Simulation summary

ScCoNi (Imma, No. 74) / DFT (r2SCAN) / largest atomic moment: 1.44 μB / magnetisation: 0.31 T / size of the spin polarisation at Fermi level: 44 % / lead of parallel spins over the best other order: 16 meV per magnetic atom
vacancy-ordered double perovskite cesium tellurium iodide / DFT (r2SCAN) / density: 4.55 g/cm³ / energy above competing phases: -73 meV/atom / cohesive energy: 2.19 eV/atom [measured: density = 4.83 g/cm³ (K2PtCl6 type, calculated from X-ray cell, X-ray powder diffraction)]